Calculated properties

We ran RPBE//r²SCAN+rVV10 on the reaction Ga(CH3)3(g) → Ga(CH3)2* + CH3* (dissociative adsorption) at two bonded surface atoms (bare Si and bare Si) on otherwise H-covered Si(110) (1.25 nm² cell) (remark: not checked against measurements) and found that its adsorption energy before reaction (negative if bound) is 0.09 eV and its reaction energy (from the separated reactants to the product) is -1.78 eV.
We ran r²SCAN+rVV10 on the etch step (*O)2SiF2 + HCl(g) → (*O)SiClF2 + *OH (HCl breaking the Si-O back bond; once the site has reacted with 1 HF) on amorphous SiO2 with 1.4 free OH per nm² (at the Si that starts bonded to F at 1.58, F at 1.58, O at 1.59 and O at 1.60 Å, whose 1.60 Å bond breaks, 1.45 nm² cell) (remark: not checked against measurements; one patch of a glass that a learned potential made; one site of one small amorphous model; the surface is metastable, as it has a lower form) and found that its adsorption energy before reaction (negative if bound) is -0.33 eV, its reaction energy (from the separated reactants to the product) is 0.19 eV and its reaction energy (from the separated reactants to the product, at the best site found) is -0.02 eV.